Relaxed structures from a DFT study of randomly placed Ir atoms on Cu sites in Cu (Fm-3m); 12.0 per 100 lattice sites

They can include metastable forms, forms that only their symmetry keeps from distorting, and reference structures, such as a clean host or a free molecule. Many lattices were held, and may come from another functional. Learned potentials proposed many of the starting structures, and made any amorphous part.

A periodic cell (183 Cu and 25 Ir atoms), relaxed in PBEsol with the lattice free:
208
Lattice="3.61 -9.035 9.0083 3.6052 -7.2199 -10.8 12.6173 5.4142 0.0001" pbc="T T T"
Cu 5.388 -7.23 -9.025
Ir 7.205 -5.43 -9.001
Cu 10.813 -5.446 -8.984
Cu 8.978 -3.606 -8.984
Cu 12.658 -3.647 -8.98
Cu 16.242 -3.631 -8.988
Cu 14.432 -1.818 -8.964
Ir 5.406 -9.058 -7.207
Cu 9.033 -9.038 -7.212
Cu 3.561 -7.225 -7.208
Cu 7.239 -7.234 -7.192
Cu 10.819 -7.235 -7.198
Cu 16.192 -5.456 -7.206
Cu 5.38 -5.405 -7.196
Cu 9.018 -5.435 -7.173
Cu 12.636 -5.446 -7.172
Cu 14.418 -3.633 -7.185
Cu 12.659 -1.796 -7.184
Cu 14.41 -0.012 -7.213
Cu 7.227 -3.595 -7.149
Ir 10.835 -3.627 -7.145
Ir 5.419 -10.877 -5.397
Cu 9.042 -10.829 -5.412
Cu 7.28 -9.036 -5.381
Cu 10.813 -9.028 -5.413
Ir 5.382 -7.216 -5.397
Cu 9.04 -7.246 -5.408
Cu 12.617 -7.25 -5.408
Cu 16.217 -7.244 -5.403
Cu 10.831 -5.479 -5.381
Cu 14.416 -5.451 -5.4
Cu 3.566 -5.404 -5.422
Cu 7.237 -5.416 -5.404
Cu 5.403 -3.572 -5.417
Cu 9.02 -3.631 -5.375
Cu 12.652 -3.63 -5.38
Cu 16.151 -3.632 -5.373
Cu 7.197 -1.801 -5.405
Cu 10.864 -1.796 -5.366
Cu 14.406 -1.821 -5.399
Cu 12.618 0.004 -5.403
Cu 9.035 -12.62 -3.603
Cu 7.24 -10.851 -3.606
Cu 10.808 -10.81 -3.608
Cu 14.384 -10.77 -3.618
Cu 5.391 -9.056 -3.573
Cu 9.045 -9.024 -3.61
Cu 12.596 -9.014 -3.612
Cu 16.218 -9.002 -3.605
Cu 10.822 -7.251 -3.601
Cu 14.404 -7.251 -3.618
Cu 3.543 -7.242 -3.58
Cu 7.244 -7.228 -3.593
Cu 18.051 -7.229 -3.576
Cu 9.05 -5.463 -3.624
Cu 12.609 -5.456 -3.622
Ir 5.378 -5.413 -3.587
Cu 16.217 -5.448 -3.598
Cu 3.561 -3.582 -3.602
Cu 7.23 -3.621 -3.647
Cu 10.854 -3.649 -3.62
Cu 14.397 -3.628 -3.602
Cu 5.356 -1.773 -3.635
Cu 9.048 -1.831 -3.642
Cu 12.64 -1.814 -3.604
Cu 7.177 -0.02 -3.613
Cu 10.883 0.013 -3.599
Cu 14.389 -0.012 -3.597
Cu 12.623 1.814 -3.585
Cu 9.003 -14.441 -1.819
Cu 7.231 -12.612 -1.791
Cu 10.832 -12.613 -1.822
Ir 14.399 -12.626 -1.813
Cu 5.4 -10.843 -1.789
Cu 9.047 -10.82 -1.809
Cu 12.58 -10.785 -1.818
Cu 16.23 -10.818 -1.812
Ir 7.235 -9.036 -1.791
Cu 10.818 -9.017 -1.786
Cu 14.416 -8.997 -1.812
Ir 18.043 -9.019 -1.783
Cu 5.404 -7.253 -1.774
Cu 12.594 -7.258 -1.792
Cu 9.049 -7.214 -1.791
Cu 16.227 -7.221 -1.788
Cu 7.235 -5.459 -1.78
Cu 10.858 -5.472 -1.794
Cu 3.534 -5.449 -1.796
Ir 14.395 -5.448 -1.798
Ir 9.082 -3.669 -1.806
Cu 1.795 -3.621 -1.784
Ir 5.367 -3.604 -1.791
Cu 12.593 -3.621 -1.8
Cu 16.206 -3.629 -1.798
Cu 3.558 -1.794 -1.776
Ir 7.187 -1.825 -1.769
Cu 10.911 -1.805 -1.819
Cu 14.37 -1.833 -1.809
Cu 5.341 0.006 -1.798
Ir 9.058 0.039 -1.822
Cu 12.64 -0.004 -1.788
Cu 10.882 1.814 -1.809
Cu 12.671 3.606 -1.797
Cu 7.207 -14.451 0.024
Ir 9.031 -12.605 0.025
Cu 7.193 -10.82 0.022
Cu 10.831 -10.792 0.015
Ir 14.415 -10.839 0.018
Cu 5.406 -9.046 0.023
Cu 9.035 -9.02 0.037
Cu 12.615 -9.023 0.013
Cu 16.219 -9.02 0.018
Ir 3.581 -7.231 0.021
Cu 7.229 -7.218 0.029
Cu 10.824 -7.24 0.023
Cu 14.415 -7.238 0.02
Cu 18.022 -7.209 0.02
Cu 9.039 -5.46 0.04
Cu 5.407 -5.429 0.029
Cu 12.596 -5.432 0.033
Cu 16.221 -5.416 0.011
Cu 3.586 -3.617 0.015
Cu 10.859 -3.644 0.05
Cu 14.376 -3.629 0.023
Cu 1.804 -1.82 0.014
Ir 9.055 -1.811 0.036
Cu 12.615 -1.815 0.02
Cu 0.032 -0.002 -0.004
Cu 3.582 -0.014 0.001
Cu 7.195 0.027 0.033
Cu 10.861 0.012 0.029
Cu 14.392 -0.01 0.001
Cu 5.396 1.787 -0.003
Cu 9.016 1.792 0.021
Cu 12.651 1.778 0.013
Ir 10.851 3.584 0.007
Cu 7.214 -3.658 0.057
Cu 5.37 -1.773 0.06
Cu 7.205 -12.616 1.796
Cu 5.399 -10.812 1.783
Cu 9.021 -10.804 1.829
Cu 12.609 -10.83 1.831
Cu 7.213 -9.024 1.802
Cu 10.812 -9.019 1.807
Cu 14.447 -8.993 1.816
Cu 5.428 -7.228 1.81
Cu 9.012 -7.23 1.807
Cu 12.626 -7.203 1.792
Cu 16.213 -7.21 1.773
Cu 3.609 -5.414 1.817
Cu 7.211 -5.43 1.808
Cu 10.818 -5.433 1.816
Cu 14.415 -5.421 1.797
Cu 1.806 -3.659 1.76
Cu 5.413 -3.61 1.801
Cu 9.019 -3.636 1.843
Cu 12.615 -3.619 1.814
Cu 16.211 -3.624 1.808
Cu 3.605 -1.821 1.803
Cu 7.21 -1.805 1.819
Cu 10.845 -1.801 1.839
Cu 14.395 -1.81 1.818
Cu 5.426 -0.022 1.822
Cu 9.022 0.013 1.848
Cu 12.621 -0.019 1.81
Cu 10.832 1.779 1.828
Cu 7.213 -10.809 3.58
Cu 5.419 -9.018 3.572
Cu 8.988 -9.039 3.592
Ir 12.649 -9.013 3.603
Cu 3.62 -7.205 3.58
Cu 7.194 -7.228 3.58
Cu 10.812 -7.234 3.573
Cu 14.465 -7.198 3.591
Ir 18.012 -7.208 3.586
Cu 5.421 -5.414 3.582
Cu 8.974 -5.405 3.563
Cu 12.641 -5.427 3.569
Cu 16.204 -5.403 3.575
Cu 3.649 -3.636 3.573
Cu 7.196 -3.606 3.586
Cu 10.793 -3.594 3.577
Cu 14.425 -3.61 3.574
Cu 9.003 -1.803 3.597
Cu 12.625 -1.794 3.599
Cu 10.811 -0.006 3.605
Cu 14.425 -0.032 3.575
Cu 5.417 -10.84 5.41
Cu 7.151 -9.056 5.4
Cu 5.434 -7.193 5.393
Ir 8.967 -7.233 5.392
Cu 12.668 -7.201 5.383
Cu 3.661 -5.414 5.389
Cu 7.175 -5.393 5.398
Ir 10.79 -5.417 5.379
Cu 14.456 -5.433 5.412
Cu 8.964 -3.574 5.377
Ir 12.63 -3.591 5.386
Ir 16.259 -3.599 5.399
Cu 10.797 -1.773 5.388
Cu 14.461 -1.75 5.401
Cu 5.432 -9.033 7.225
Cu 10.802 -7.252 7.207
Cu 3.652 -7.197 7.205
Cu 7.187 -7.225 7.21
Cu 8.963 -5.382 7.211
Cu 12.635 -5.446 7.198
Cu 14.432 -3.606 7.2

A periodic cell (183 Cu and 25 Ir atoms), relaxed in PBEsol with the lattice free:
208
Lattice="3.6085 -7.2235 -10.8325 -10.8063 3.5996 -7.2071 7.2153 10.8273 -3.606" pbc="T T T"
Cu -1.806 3.587 -19.84
Cu 0.031 5.365 -19.821
Cu -1.828 1.793 -18.067
Cu -0.019 3.602 -18.067
Ir -7.182 -3.61 -18.024
Cu -5.382 -1.787 -18.03
Cu -3.579 -0.017 -18.037
Cu -3.588 3.6 -18.043
Cu -1.805 5.396 -18.039
Cu 1.794 5.392 -18.043
Cu 5.398 5.406 -18.032
Cu 0.026 7.205 -18.011
Cu -1.851 3.629 -16.254
Cu 1.807 3.621 -16.263
Cu -5.378 -3.619 -16.189
Cu -7.164 -1.77 -16.208
Cu -3.597 -1.801 -16.211
Cu -5.367 -0.009 -16.226
Cu -1.835 -0.027 -16.241
Cu -3.587 1.786 -16.241
Ir -0.033 1.79 -16.246
Cu 3.67 1.814 -16.242
Cu 5.426 3.597 -16.224
Cu -3.592 5.413 -16.228
Cu -0.012 5.42 -16.248
Ir 3.611 5.405 -16.234
Cu -1.783 7.199 -16.24
Cu 1.785 7.215 -16.249
Cu 0.017 9.007 -16.246
Cu 7.19 3.618 -14.451
Cu -0.016 7.21 -14.452
Cu 1.79 9.022 -14.466
Cu -3.619 -3.606 -14.436
Cu 0 -3.625 -14.445
Cu -5.399 -1.808 -14.419
Cu -1.833 -1.825 -14.444
Cu 1.814 -1.839 -14.441
Cu -0.054 -0.053 -14.421
Cu -7.166 -0.001 -14.435
Cu -3.606 -0.028 -14.425
Cu 3.678 -0.021 -14.444
Cu -5.339 1.77 -14.433
Cu -1.875 1.781 -14.411
Ir 1.812 1.792 -14.42
Cu 5.443 1.795 -14.434
Cu -3.601 3.612 -14.423
Ir -0.056 3.634 -14.409
Cu 3.637 3.588 -14.417
Cu -5.342 5.448 -14.422
Cu -1.844 5.448 -14.428
Cu 1.797 5.409 -14.415
Cu 5.425 5.41 -14.421
Cu -3.584 7.225 -14.424
Cu 3.608 7.228 -14.441
Cu -1.761 8.986 -14.442
Cu 7.229 5.414 -12.662
Cu -0.007 -5.4 -12.619
Cu -1.815 -3.615 -12.625
Cu 1.813 -3.644 -12.627
Cu -3.624 -1.822 -12.636
Ir -0.027 -1.842 -12.628
Ir 3.663 -1.832 -12.621
Cu -8.946 -0.012 -12.645
Cu -5.405 -0.028 -12.638
Cu -1.852 -0.029 -12.63
Cu 1.831 -0.03 -12.633
Cu 5.453 -0.004 -12.618
Cu -7.16 1.779 -12.623
Cu -3.61 1.783 -12.62
Cu -0.064 1.764 -12.611
Cu 3.687 1.783 -12.639
Cu 7.206 1.794 -12.634
Cu -5.352 3.605 -12.611
Cu -1.849 3.622 -12.622
Cu 1.818 3.626 -12.606
Cu 5.433 3.59 -12.643
Ir 9.023 3.604 -12.627
Cu -3.602 5.43 -12.604
Cu -0.039 5.441 -12.606
Cu 3.625 5.414 -12.643
Cu -5.369 7.224 -12.61
Cu -1.819 7.224 -12.619
Ir 1.791 7.244 -12.644
Cu 5.394 7.251 -12.65
Cu -3.565 8.984 -12.594
Cu -0.027 9.038 -12.631
Cu -1.758 10.801 -12.608
Cu -3.632 -0.039 -10.858
Cu -1.829 1.781 -10.857
Cu -0.028 3.627 -10.875
Cu 1.795 -5.384 -10.846
Cu 0.001 -3.626 -10.807
Cu 3.636 -3.619 -10.801
Cu -1.832 -1.821 -10.818
Cu 1.825 -1.832 -10.808
Cu 5.462 -1.824 -10.81
Cu -0.026 -0.063 -10.834
Cu -7.207 -0.013 -10.846
Cu 3.658 -0.01 -10.808
Cu -8.951 1.797 -10.826
Cu -5.43 1.771 -10.846
Ir 1.813 1.768 -10.843
Cu 5.446 1.794 -10.83
Cu -7.162 3.58 -10.835
Cu -3.621 3.611 -10.843
Cu 3.63 3.563 -10.844
Cu 7.216 3.584 -10.8
Cu -5.381 5.421 -10.822
Cu -1.826 5.427 -10.819
Cu 1.835 5.399 -10.844
Ir 5.417 5.394 -10.834
Cu 9.059 5.417 -10.822
Cu -3.601 7.223 -10.805
Ir 7.236 7.235 -10.84
Cu -0.043 7.262 -10.845
Cu 3.621 7.256 -10.827
Cu -5.393 8.999 -10.772
Cu -1.809 9.027 -10.794
Cu 1.797 9.056 -10.817
Cu -3.581 10.807 -10.779
Cu -0.012 10.814 -10.815
Cu -1.777 12.592 -10.801
Cu -1.863 3.596 -9.061
Cu 1.835 -3.599 -9.024
Cu -3.606 -1.781 -9.041
Cu 0.001 -1.807 -9.039
Cu 3.649 -1.829 -9.036
Cu -5.45 -0.043 -9.037
Cu -1.801 -0.029 -9.033
Cu 1.839 -0.044 -9.015
Cu 5.468 -0.004 -9.04
Cu -7.194 1.768 -9.032
Ir -3.65 1.762 -9.048
Ir 0.033 1.773 -9.039
Cu 3.669 1.796 -9.03
Cu -8.967 3.587 -9.038
Cu -5.405 3.615 -9.041
Cu 1.893 3.596 -9.03
Cu 5.419 3.595 -9.012
Cu -7.165 5.423 -9.018
Cu -3.624 5.408 -9.03
Ir 0.011 5.418 -9.017
Cu 3.632 5.394 -9.019
Cu 7.241 5.383 -9.006
Cu -5.395 7.208 -9.01
Cu -1.824 7.227 -9.024
Ir 1.807 7.244 -9.016
Cu 5.375 7.235 -9.032
Cu -7.194 9.007 -9.003
Cu -3.603 9.013 -9.007
Cu -0.014 9.055 -9.004
Cu 3.619 9.078 -9.008
Cu -1.798 10.813 -9.004
Cu 1.784 10.809 -9.008
Cu 0.005 12.608 -8.996
Cu -1.81 -1.766 -7.226
Cu 1.852 -1.794 -7.226
Cu -3.623 -0.037 -7.227
Cu 0.023 -0.028 -7.214
Ir 3.684 -0.004 -7.217
Cu -5.439 1.761 -7.212
Cu -1.812 1.778 -7.21
Cu 1.849 1.79 -7.182
Ir -7.193 3.61 -7.205
Cu -3.635 3.611 -7.219
Ir 0.002 3.607 -7.232
Cu 3.647 3.594 -7.2
Cu -5.394 5.42 -7.213
Cu -1.846 5.396 -7.236
Cu 1.855 5.398 -7.185
Cu 5.405 5.364 -7.226
Cu -3.631 7.189 -7.247
Cu 0.012 7.249 -7.177
Cu 3.576 7.204 -7.214
Ir 7.252 7.208 -7.218
Cu -1.801 9.038 -7.248
Cu 1.812 9.041 -7.19
Ir 5.412 9.055 -7.194
Cu 0 10.815 -7.219
Cu 3.585 10.85 -7.168
Cu 0.025 -1.775 -5.435
Cu -1.785 0.016 -5.426
Cu 1.831 -0.02 -5.416
Ir -3.624 1.787 -5.391
Cu -0.001 1.776 -5.396
Cu 3.668 1.818 -5.406
Cu -5.409 3.615 -5.398
Cu -1.792 3.611 -5.412
Cu 1.834 3.615 -5.417
Cu -3.624 5.383 -5.413
Cu 0.039 5.399 -5.383
Cu 3.619 5.394 -5.394
Ir -1.793 7.183 -5.422
Cu 1.832 7.212 -5.393
Ir 5.392 7.188 -5.386
Cu 3.576 9.036 -5.387
Cu 7.261 9.029 -5.383
Cu 5.392 10.87 -5.397
Cu 0.019 0.003 -3.605
Cu -1.803 1.805 -3.592
Ir 1.839 1.801 -3.621
Cu 0 3.593 -3.612
Cu 3.653 3.623 -3.609
Cu 1.842 5.39 -3.62
Cu 3.585 7.209 -3.571
Cu 5.39 9.006 -3.596
Cu 0.005 1.82 -1.805
Cu 1.854 3.601 -1.797

A periodic cell (183 Cu and 25 Ir atoms), relaxed in PBEsol with the lattice free:
208
Lattice="0.0029 7.2192 10.8157 0.0043 -10.8253 7.208 14.437 -0.0022 0.0055" pbc="T T T"
Cu 14.425 0.003 0.015
Cu 3.633 -1.786 1.798
Ir 7.185 -1.778 1.803
Ir 10.827 -1.771 1.786
Cu 0 -1.747 1.768
Cu 1.816 -0.004 1.806
Cu 5.386 0.035 1.802
Cu 12.648 0.042 1.802
Cu 9.02 0.06 1.795
Cu 5.423 -5.405 3.605
Ir 0.013 -3.581 3.591
Cu 3.628 -3.582 3.6
Cu 7.201 -3.623 3.633
Cu 10.814 -3.615 3.637
Cu 1.865 -1.754 3.581
Cu 5.401 -1.789 3.614
Cu 12.604 -1.758 3.589
Cu 3.631 0.003 3.609
Cu 7.218 0.021 3.62
Cu 10.822 0.032 3.622
Cu 14.437 0.024 3.602
Cu 1.816 1.774 3.631
Cu 5.439 1.783 3.619
Cu 9.027 1.795 3.62
Cu 12.617 1.803 3.626
Cu 9.021 -1.769 3.656
Cu 12.586 -7.271 5.397
Cu 1.84 -7.237 5.405
Cu 5.44 -7.242 5.423
Cu 9.018 -7.242 5.384
Ir 14.418 -5.462 5.426
Cu 3.63 -5.403 5.394
Cu 7.225 -5.443 5.373
Cu 10.802 -5.436 5.416
Cu 1.868 -3.607 5.419
Cu 5.403 -3.593 5.386
Cu 9.031 -3.611 5.395
Cu 12.577 -3.597 5.444
Ir 0.017 -1.781 5.401
Cu 3.622 -1.788 5.399
Cu 7.217 -1.774 5.384
Cu 10.82 -1.804 5.404
Cu 1.814 0.022 5.415
Cu 5.431 -0.003 5.407
Cu 9.007 0.023 5.402
Cu 12.631 0.018 5.402
Cu 3.656 1.762 5.386
Cu 7.228 1.786 5.425
Cu 10.821 1.827 5.409
Cu 14.414 1.801 5.405
Cu 1.796 3.598 5.4
Cu 5.463 3.594 5.419
Cu 9.018 3.593 5.431
Cu 12.606 3.61 5.414
Cu 1.827 -9.065 7.199
Cu 5.419 -9.039 7.198
Cu 9.029 -9.035 7.192
Cu 12.632 -9.022 7.217
Cu 7.245 -7.275 7.167
Cu 10.81 -7.259 7.204
Ir 0.024 -7.232 7.24
Cu 3.631 -7.234 7.187
Cu 9.039 -5.458 7.169
Cu 1.868 -5.373 7.208
Cu 5.383 -5.427 7.161
Cu 12.605 -5.427 7.234
Cu 0.004 -3.601 7.235
Cu 3.635 -3.591 7.181
Ir 7.225 -3.614 7.18
Cu 10.806 -3.608 7.198
Cu 1.811 -1.793 7.214
Cu 5.442 -1.778 7.182
Cu 9.012 -1.794 7.188
Cu 12.627 -1.811 7.223
Cu 3.639 0.004 7.204
Cu 7.226 0.01 7.206
Ir 10.81 0.019 7.209
Cu 14.413 -0.005 7.229
Ir 1.809 1.832 7.223
Cu 5.468 1.778 7.212
Cu 9 1.831 7.223
Cu 12.615 1.839 7.208
Ir 3.658 3.591 7.206
Cu 7.226 3.605 7.224
Cu 10.815 3.614 7.226
Cu 14.386 3.652 7.198
Cu 3.594 -9.053 9.023
Cu 7.244 -9.051 9.007
Cu 10.826 -9.033 9.019
Cu 9.035 -7.287 9.019
Cu 12.616 -7.25 9.038
Ir 1.808 -7.225 9.033
Ir 5.436 -7.244 9.031
Cu 3.636 -5.376 9.005
Ir 7.216 -5.43 8.997
Ir 10.82 -5.433 9.025
Cu 14.405 -5.378 9.042
Cu 1.808 -3.586 9.002
Cu 5.417 -3.6 9.029
Cu 9.041 -3.59 9.019
Cu 12.625 -3.614 8.997
Cu 0.004 -1.818 9.001
Ir 3.643 -1.8 9.013
Cu 7.212 -1.781 9.012
Cu 10.823 -1.806 9.009
Cu 1.816 -0.004 9.039
Cu 5.448 0.018 9.015
Cu 9 0.035 9.018
Cu 12.62 0.025 9.019
Cu 7.219 1.81 9.008
Cu 10.813 1.836 9.023
Ir 14.429 1.841 9.035
Cu 5.438 3.614 9.026
Cu 9.011 3.609 9.012
Cu 12.61 3.633 9.032
Cu 3.654 5.414 9.016
Cu 7.213 5.412 9.004
Cu 10.823 5.401 9.017
Cu 14.411 5.41 9.021
Cu 14.439 -9.069 9.072
Cu 3.664 1.8 9.059
Cu 1.82 3.667 9.054
Cu 10.819 -7.248 10.843
Ir 1.814 -5.406 10.834
Cu 9.007 -5.443 10.844
Cu 12.622 -5.422 10.839
Cu 0.003 -3.615 10.822
Cu 3.641 -3.612 10.846
Cu 1.81 -1.826 10.817
Cu 5.462 -1.809 10.837
Ir 8.993 -1.783 10.832
Ir 12.632 -1.813 10.821
Cu 3.667 0.011 10.808
Cu 7.203 0.031 10.815
Cu 10.81 0.037 10.819
Cu 14.428 -0.004 10.789
Cu 1.844 1.837 10.826
Cu 5.436 1.817 10.819
Cu 9.005 1.812 10.818
Cu 12.601 1.819 10.835
Cu 3.635 3.632 10.828
Cu 7.205 3.594 10.789
Cu 10.825 3.605 10.778
Cu 0.006 3.656 10.836
Cu 5.419 5.425 10.803
Cu 9.01 5.449 10.751
Cu 12.636 5.439 10.805
Cu 3.638 7.211 10.818
Cu 7.252 -7.259 10.871
Cu 3.663 -7.241 10.868
Cu 14.393 -7.239 10.863
Cu 5.429 -5.406 10.866
Cu 7.212 -3.627 10.851
Cu 10.816 -3.629 10.851
Cu 1.824 5.419 10.85
Cu 0.022 1.8 12.542
Cu 3.646 -5.397 12.634
Cu 7.23 -5.434 12.641
Cu 10.807 -5.445 12.616
Cu 14.419 -5.413 12.628
Cu 1.811 -3.596 12.643
Cu 5.452 -3.616 12.638
Cu 8.994 -3.631 12.622
Cu 12.637 -3.623 12.627
Cu 0.008 -1.821 12.613
Cu 3.665 -1.85 12.597
Cu 10.813 -1.788 12.646
Ir 1.834 -0.017 12.598
Cu 5.455 0.001 12.599
Cu 8.992 0.017 12.636
Cu 12.624 -0.005 12.612
Cu 3.645 1.841 12.59
Cu 7.191 1.781 12.629
Cu 10.811 1.775 12.606
Cu 1.83 3.646 12.611
Cu 5.397 3.606 12.62
Ir 9.019 3.619 12.617
Cu 12.646 3.622 12.583
Cu 7.204 -1.806 12.651
Cu 1.795 -5.415 14.384
Cu 5.464 -5.392 14.419
Cu 8.998 -5.439 14.429
Cu 12.63 -5.427 14.415
Cu 3.649 -3.62 14.406
Cu 7.23 -3.613 14.427
Ir 10.814 -3.62 14.427
Cu 14.414 -3.625 14.414
Cu 1.808 -1.839 14.419
Cu 5.448 -1.824 14.42
Cu 8.997 -1.796 14.417
Cu 12.634 -1.811 14.414
Cu 14.437 -0.062 14.398
Ir 3.652 -0.005 14.411
Cu 7.215 -0.008 14.433
Cu 10.796 -0.021 14.422
Cu 1.836 1.827 14.402
Cu 9.013 1.786 14.419
Ir 12.623 1.787 14.391
Ir 1.816 -3.648 16.215
Cu 5.439 -3.608 16.215
Cu 9.002 -3.602 16.218
Cu 12.64 -3.609 16.225
Cu 3.644 -1.825 16.215
Cu 7.222 -1.818 16.211
Cu 10.819 -1.807 16.234
Cu 14.433 -1.829 16.22
Cu 7.215 -3.59 18.001
Cu 10.842 -3.579 18.006
